Compound	Symmetry	Functional	Remark	Result
Fm-3m SrF2(110) on P4/nmm BaHfN2(001), fit 2	-	r²SCAN+rVV10 with HSE06 band edges	-	valence-band offset (SrF₂ minus BaHfN₂) -6.31 eV; conduction-band offset (SrF₂ minus BaHfN₂) 0.617 eV
rock-salt MgO (100)/tetragonal Sr₄P₂O (001) interface	-	r²SCAN+rVV10	-	work of separation W_sep 0.590 J/m²; shortest interatomic distance across the interface 2.60 Å; dipole potential step across the interface -0.169 eV
I41/amd TiO2(101) on R3m GeTe(11-20)	-	r²SCAN+rVV10 with HSE06 band edges	-	valence-band offset (TiO₂ minus GeTe) -3.62 eV; conduction-band offset (TiO₂ minus GeTe) -0.736 eV
WTeSe on PdSe2	-	r²SCAN+rVV10 with HSE06 band edges	this method failed a lab check: barrier for holes	valence-band offset (PdSe₂ minus WTeSe) -0.516 eV
VS₂/SnSe₂ monolayer junction	-	r²SCAN+rVV10 with HSE06 band edges	this method failed a lab check: a barrier's change between two contacts, against spectra	n-type barrier height 0.453 eV; p-type barrier height 0.982 eV
cubic RbF (100) on rhombohedral RbNdS₂ (101̄1)	-	r²SCAN+rVV10 with HSE06 band edges	4f levels left out	valence-band offset (RbF minus RbNdS₂) -2.35 eV; conduction-band offset (RbF minus RbNdS₂) 2.31 eV
hexagonal NbSe₂ (0001)/tetragonal CuAl₂ (101) interface	-	r²SCAN+rVV10	-	work of separation W_sep 1.27 J/m²; shortest interatomic distance across the interface 2.39 Å; V_CPD 1.12 eV
Mn₂Fe₃Si	P6₃/mmc	r2SCAN	-	incompressibility 126 GPa
tetragonal La₂O₂Te (101) on SnSe (100) (Pnma)	-	r²SCAN+rVV10 with HSE06 band edges	-	valence-band offset (La₂O₂Te minus SnSe) 0.250 eV; conduction-band offset (La₂O₂Te minus SnSe) 1.88 eV
trigonal MgCl₂ (0001)/trigonal Ag₂BaS₂ (0001) interface	-	r²SCAN+rVV10	-	work of separation W_sep 0.281 J/m²; shortest interatomic distance across the interface 3.13 Å; dipole potential step across the interface -0.425 eV
fcc Ag (111)/orthorhombic AlGaN₂ (010) [wurtzite (10-10)] interface	-	r²SCAN+rVV10	this method failed a lab check: work of separation	work of separation W_sep 1.48 J/m²
cubic KMgF₃ (100)/monoclinic Al₂O₃ (100) interface	-	r²SCAN+rVV10	-	work of separation W_sep 1.54 J/m²; shortest interatomic distance across the interface 1.96 Å; dipole potential step across the interface -1.06 eV
In₃Hf₄O₁₂	R3	PBEsol	-	calculated density 8.91 g/cc; E_hull (compound itself excluded from the hull) 117 meV/atom; DOS at E_F 0.24 per eV per atom
Mo(110) on MgWO4(010) (wolframite structure)	-	r²SCAN+rVV10	-	equilibrium interface separation d_eq 1.94 Å
cubic Ge (110)/mullite-type Bi₂Al₄O₉ (100) interface	-	r²SCAN+rVV10	-	work of separation W_sep 1.13 J/m²; shortest interatomic distance across the interface 1.84 Å; dipole potential step across the interface 1.76 eV
orthorhombic perovskite NaMgF₃ (001) on orthorhombic GdAlO₃ (100), lattice match 2	-	r²SCAN+rVV10 with HSE06 band edges	4f levels left out	valence-band offset (NaMgF₃ minus GdAlO₃) -3.21 eV; conduction-band offset (NaMgF₃ minus GdAlO₃) -0.436 eV